First-principles data

When RuZr6Te2 (space group P-62m) is calculated with DFT-LDA, the energy of formation is -0.64 eV per atom.
When PbAg2Br4 (space group C2/m) is calculated with r2SCAN meta-GGA, the energy of formation is -0.80 eV per atom.
When V6TeSe (space group Pm-3) is calculated with AM05, the energy of formation is -0.25 eV per atom.
We ran DFT (PBEsol) on Co2BaN2 (space group I4/mcm) and found that its energy of formation is -0.48 eV per atom.
When NiCo2Hf3Si3 (space group P3m1) is calculated with r2SCAN meta-GGA, the energy of formation is -0.41 eV per atom.
When PbCs2GeSb2 (space group Cm) is calculated with revTPSS (remark: doubtful: it includes the strain energy of another functional's geometry), the energy of formation is -0.26 eV per atom.
We ran r2SCAN meta-GGA on Hg3CdSeS3 (space group R3m) (remark: doubtful) and found that its energy of formation is -0.34 eV per atom.
We ran MS0 on Bi4Pd8Ag3Y (space group I4/mmm) (remark: doubtful: it includes the strain energy of another functional's geometry) and found that its energy of formation is -0.27 eV per atom.
When Ga3MnY2 (space group P6_3/mmc) is calculated with HSE06 hybrid DFT (remark: doubtful: it includes the strain energy of another functional's geometry), the energy of formation is -0.58 eV per atom.
We ran vdW-DF-cx on Zn6HgCdSe8 (space group P-42m) (remark: doubtful: it includes the strain energy of another functional's geometry) and found that its energy of formation is -0.54 eV per atom.
We ran BEEF-vdW on Ag5Pt (space group C2/m) (remark: doubtful: it includes the strain energy of another functional's geometry) and found that its energy of formation is 0.02 eV per atom.
We ran DFT (PBEsol) on W2BaO6 (space group P-31m) and found that its energy of formation is -2.32 eV per atom.
We ran DFT-LDA on Mo2SSe2Te (space group Cm) (remark: doubtful: it includes the strain energy of another functional's geometry) and found that its energy of formation is -0.69 eV per atom.
We ran r2SCAN meta-GGA on Sn3Co4Mn4Ti4Ge (space group P-43m) and found that its energy of formation is -0.19 eV per atom.
When Co5Pt2 (space group C2/m) is calculated with HSE06 hybrid DFT (remark: doubtful: it includes the strain energy of another functional's geometry), the energy of formation is -0.31 eV per atom.
When WSSe (space group Pnma) is calculated with r²SCAN+D3(BJ), the energy of formation is -0.81 eV per atom.